DFT results

Hf2 S6 Sn1 Te2 Ti1 (#6) by r2SCAN+D3(BJ) => density of states within about 0.4 eV of the Fermi level 0.193 states/eV per atom, energy of mixing from Hf2TiSnS8 and Hf2TiSnTe8 in the P2/m structure 5.042 meV/atom
Ba1 Cu1 (#166) by r²SCAN (remark: doubtful: the average over energy may be far from the value at the Fermi level itself, and can even change the other way) => density of states within about 0.4 eV of the Fermi level 0.767 states/eV per atom
Ag4 Ba2 In1 Sn3 (#115), neutral vacancy on the Ag sublattice (VAg) (site 2 of 3), 30-atom cell by optB88-vdW => density of states within about 0.4 eV of the Fermi level 0.545 states/eV per atom
La1 Mn2 N1 Si1 (#63) by MVS (remark: not the ground state) => density of states within about 0.4 eV of the Fermi level 0.646 states/eV per atom, spin polarisation near the Fermi level 2.10 %, largest spin moment on one atom 2.833 μB
Au4 Si4 Y3 (#71), Ag at the Au position (AgAu) (3-fold site), 12.5% Ag by r²SCAN => density of states within about 0.4 eV of the Fermi level 0.344 states/eV per atom
Au4 In1 Sr1 Zn1 (#119) by HSE => density of states within about 0.4 eV of the Fermi level 0.286 states/eV per atom
Cu1 Fe2 S3 (#62) by HSE => density of states within about 0.4 eV of the Fermi level 0.363 states/eV per atom
Ge2 Ir1 Ni1 Si2 (#166), Bi at the Ge position (BiGe), 1 in 8 by BLYP => density of states within about 0.4 eV of the Fermi level 0.327 states/eV per atom
Cu1 In1 Pd2 (#123), Li at the Cu position (LiCu), 1 in 8 by HSE => density of states within about 0.4 eV of the Fermi level 0.205 states/eV per atom
Te3 V2, 2D form by r2SCAN+SOC => density of states within about 0.4 eV of the Fermi level 0.552 states/eV per atom
Ag1 C1 Ru1 Sc2 (#123), N at the C position (NC), 1 in 6 by HSEsol => density of states within about 0.4 eV of the Fermi level 0.385 states/eV per atom
Al1 Ir1 V6 (#200), Ag at the Ir position (Ag_Ir), 1 in 4 by r2SCAN+SOC => density of states within about 0.4 eV of the Fermi level 0.987 states/eV per atom